Computed values

According to DFT (r2SCAN), Y4GeSe3 (I4/mmm) has an elongation of the Wulff shape of 1.05, an ECS flatness of 1, a weighted surface energy of the Wulff shape of 0.67 J/m², an energy of formation of a 5 nm nanocrystal of -1.731 eV/atom and a Wadell sphericity of the Wulff polyhedron of 0.81.
At the DFT (r2SCAN) level, ScGe (Cmcm, No. 63) shows an elongation of the Wulff shape of 1.03, an ECS flatness of 1.07, a percentage of total facet area from the dominant form in the equilibrium morphology of 70 %, a weighted surface energy of the Wulff shape of 1.086 J/m², an energy of formation of a 5 nm nanocrystal of -0.717 eV/atom and a Wadell sphericity of the Wulff polyhedron of 0.87.
At the DFT (r2SCAN) level, MgY4S2 (Cmcm, No. 63) shows an elongation of the Wulff shape of 1.12, an ECS flatness of 1.07, a percentage of total facet area from the dominant form in the equilibrium morphology of 50 %, a weighted surface energy of the Wulff shape of 0.924 J/m², an energy of formation of a 5 nm nanocrystal of -1.119 eV/atom and a Wadell sphericity of the Wulff polyhedron of 0.91.
According to DFT (r2SCAN), Ti8Nb2Os (C2/m) has an elongation of the Wulff shape of 1.07, an ECS flatness of 1.03, a percentage of total facet area from the dominant form in the equilibrium morphology of 14.6 %, a weighted surface energy of the Wulff shape of 2.12 J/m², an energy of formation of a 5 nm nanocrystal of 0.149 eV/atom and a Wadell sphericity of the Wulff polyhedron of 0.96.
At the r2SCAN+rVV10 level, In2AuMg4 (I4/mmm, No. 139) shows an elongation of the Wulff shape of 1.03, an ECS flatness of 1, a percentage of total facet area from the dominant form in the equilibrium morphology of 32 %, a weighted surface energy of the Wulff shape of 0.85 J/m², an energy of formation of a 5 nm nanocrystal of -0.127 eV/atom and a Wadell sphericity of the Wulff polyhedron of 0.97.
According to r2SCAN+U, Fe(SeO3)F (P21/c) has an elongation of the Wulff shape of 1.15, an ECS flatness of 1.208, a percentage of total facet area from the dominant form in the equilibrium morphology of 29 %, a weighted surface energy of the Wulff shape of 0.55 J/m², an energy of formation of a 5 nm nanocrystal of -1.467 eV/atom and a Wadell sphericity of the Wulff polyhedron of 0.90.
At the DFT (r2SCAN) level, CrZr5Sb2 (I4/mcm, No. 140) shows an elongation of the Wulff shape of 1.14, an ECS flatness of 1, a weighted surface energy of the Wulff shape of 1.45 J/m², an energy of formation of a 5 nm nanocrystal of -0.290 eV/atom and a Wadell sphericity of the Wulff polyhedron of 0.96.
According to DFT (r2SCAN), Cu3Au-type InSc3 has an elongation of the Wulff shape of 1, an ECS flatness of 1, a percentage of total facet area from the dominant form in the equilibrium morphology of 67 %, a weighted surface energy of the Wulff shape of 1.204 J/m², an energy of formation of a 5 nm nanocrystal of -0.137 eV/atom and a Wadell sphericity of the Wulff polyhedron of 0.92.